First-principles data

m-hafnia, (Ta_{Hf} + N_{O}) complex, charge +1, spin 1/2, on the O site with 3 Hf at a mean 2.08 Å, about C1 symmetry, nucleus: Ta with 6 O at 1.94 to 2.17 Å and 1 N at 2.02 Å, part of the defect, 2.02 Å from the atom with the most spin / r2SCAN on HSE06 geometries (remark: transition-metal guests' couplings missed their lab check; this charge is never the stable one; the isotropic part lacks core polarization; in a test radical the isotropic part was over 25% off the all-electron value) / dipolar hyperfine coupling constant of ¹⁸¹Ta (T in A∥ = a_iso + 2T) -3.44 MHz
dehydrated amorphous SiO₂ with strained, exposed Si sites and 1.4 free OH/nm², Ta atom (bonded to 5 N, and to O of the surface) of intact adsorbed Ta(NMe2)5, adsorption density 0.69 nm⁻² / r2SCAN on r2SCAN+rVV10 geometries (remark: one small patch, and a learned potential made the glass; the surface is metastable, as it has a lower form; at best metastable, as a reacted form is lower) / Bader atomic charge q(Ta) in the electronic ground state 2.62 e / Bader charge on core-ionised Ta, counting the hole's positive charge 2.31 e / Bader electron gain ΔN of the adsorbate in response to core ionization (overestimates the transferred charge) 0.17
α-Al₂O₃ (surface orientation (11̄02), no adsorbates), ordered monolayer of the alcohol C4H10O (R-OH → RO* + H*, R = butyl, H* on a surface anion), Γ = 4.11 molecules nm⁻², 1/cell / BEEF-vdW on rev-vdW-DF2 geometries (remark: this kind of calculation missed its lab check; such changes were mostly too negative) / vacuum level shift ΔE_vac on coating, excluding band bending -0.36 eV